Simulation summary

Formula  Space group  Functional  Mean bond length between the Ca site and its 10 nearest neighbours [angstrom]
Ca2SiSe5  Cm  GGA-PBEsol  3.213